Calculated properties

Within WC, ZrHfGe2O8 [P-42m] is found to have a mean atomic volume of 10.5 Å³/atom.

Within r2SCAN+SOC, CrRbTe2O8 [P-3] is found to have a maximum local spin moment of 2.814 μ_B and a maximum absolute m_orb over all atomic sites of 0.034 μ_B.

Within optB88-vdW, Zn2AlPN4 [I-4] is found to have a direction-averaged hole mass mh (harmonic mean) of 1.165 m_0.

C10H22MnN4O16P4 [P-1] was studied in hybrid DFT (HSE06), where its maximum local spin moment equals 4.433 μ_B.

Within DFT (r2SCAN), CrB2 [R-3m] (ε_biax = +1.2% in the (10-10) plane) is found to have a unit-cell parameter a of 2.905 angstrom, a c-axis length of 19.34 angstrom, a ρ of 5.146 g cm⁻³, a mean nearest-neighbour distance of 1.860 angstrom, a distance from chromium to the closest atom in its first coordination shell of 2.106 angstrom and a longest center-to-vertex distance in the Cr coordination polyhedron of 2.240 angstrom. Experimentally, unstrained CrB2 (P6/mmm) has a density of 5.15 g/cm³.

Within MACE-MPA-0 (machine-learned potential), BiBa2SbO2Te3 [Cm] (remark: without LO-TO splitting) is found to have an ω_max(Γ) of 560 cm-1.

Within DFT (r2SCAN), wurtzite-stannite CdCu2GeS4 [Pmn21] is found to have a calculated direct band gap of 0.821 eV. When it is measured, the band gap is 2.0 eV (wurtz-stannite, 300 K, average or recommended value).

Au5CaSi2 [Immm] (uniaxial strain ∥ [010]: -1%) was studied in DFT (LDA), where its near-Fermi-level density of states (DOS, window half-width ≈ 0.2 eV) equals 0.314 states/eV per atom.

Be2Cd3STe4 [Cm] was studied in DFT-PBEsol, where its bulk modulus K equals 50 GPa.

M-type LuTaO4 [C2/c] (+1% biaxial strain in the (001) plane) was studied in DFT (r2SCAN), where its direction-averaged hole mass mh (harmonic mean) equals 1.829 m_0, its energy difference ΔE with respect to the unstrained lattice equals 1.395 meV per atom and its average of the two in-plane principal stresses (tension taken as positive) equals 2.446 GPa.

V2GaS4 [I41/amd] (-2% uniaxial strain along [110]) was studied in PBEsol+DMFT, where its largest paramagnetic-state d-shell local moment at long times equals 2.362 μ_B and its maximum short-time (τ = 0) d-shell moment equals 2.674 μ_B.

Within PET-OMAD-S (machine-learned potential), Sn3SSeTe [C2] is found to have a mean atomic volume of 27.0 Å³/atom.